First-principles data

Calculations on the point defect H(i)[0] in tetragonal Ga4La2Pd3Sn (space group P-4m2, no. 115) (30-atom simulation cell, with respect to the elemental phases) with DFT (r2SCAN) yield a defect formation energy of -0.07 eV.
With hybrid DFT (HSE06), we obtain for the point defect Al(In)[0] (site 1 of 3) in rhombohedral ordered In0.375Al0.625P0.125As0.875 (space group R3m, no. 160) (48-atom simulation cell, with respect to the elemental phases) (remark: doubtful: it includes the strain energy of another functional's geometry) a defect formation energy of -0.74 eV.
Calculations on the point defect Vac(Al)[0] (2-fold site) in tetragonal Al5Rh (space group I4/mcm, no. 140) (48-atom host supercell, Al-rich regime) with DFT (r2SCAN) yield a defect formation energy of 1.76 eV.
Calculations on the point defect Pt(Te)[0] in hexagonal PtTe2Ti6 (space group P-62m, no. 189) (27-atom simulation cell, with respect to the elemental phases) with DFT (PBEsol) yield a defect formation energy of 0.04 eV.